DFT results

When GeSiO4 (P-421m) is calculated with PBE, the mean atomic volume is 9 Å^3/atom.
We ran LDA on rhombohedral Al2Ga2In3P7 (R3m, no. 160) and found that its lattice parameter a is 3.955 Å, its c is 68.03 Å, its mass density is 4.079 g/cm³, its average nearest-neighbor distance is 2.380 Å, its minimum distance from Al to its nearest neighbors is 2.340 Å and its longest center-to-vertex distance in the Al coordination polyhedron is 2.398 Å.
When trigonal ZrWSe4 (P3m1, no. 156) (constrained to the WPtSe4 lattice) is calculated with r2SCAN+rVV10, the average nearest-neighbor distance is 2.600 Å and the avg. NN distance at the Zr site (6 neighbors) is 2.639 Å.
When orthorhombic MoCr2O9 (Cmmm, no. 65) (constrained to the W2MoO9 lattice) is calculated with PBE, the average DOS within approximately ±0.4 eV of the Fermi level is 0.426 states/eV per atom, the spin polarization ratio near the Fermi energy is -27.67 % and the maximum local spin moment is 0.238 μ_B.
When tetragonal Ni2Fe (I4/mmm, no. 139) is calculated with PBEsol, the mean atomic volume is 11 Å^3/atom.
When RuCoAl2 (P4/mmm) (+2% uniaxial strain along [110], other dimensions held) is calculated with r²SCAN, the calculated band gap Eg is 0.0 eV.
When A15 GaMo3 (biaxial ε∥ = +2.25%, (001) plane) is calculated with PW91, the average DOS within approximately ±0.2 eV of the Fermi level is 0.484 states/eV per atom.
We ran LDA on trigonal Ge2SbBiS5 (P3m1, no. 156) and found that its me* is 0.22 m0.
When orthorhombic TaAlO4 (Pnc2, no. 30) is calculated with PBEsol, the incompressibility is 212 GPa.
We ran PBE on cubic AgBa2Sb (Fm-3m, no. 225) (applied [110]–[001] shear of +1.12%) (remark: doubtful: the k-points may have missed a band edge, or a crossing of bands) and found that its calculated band gap Eg is 0.2 eV.
When cubic MoCuCsS4 (F-43m, no. 216) is calculated with HSEsol, the calculated direct band gap is 2.313 eV.
We ran r2SCAN+D3(BJ)-ATM on rhombohedral Al2NP (R3m, no. 160) and found that its formation energy from the elements is -0.8 eV/atom.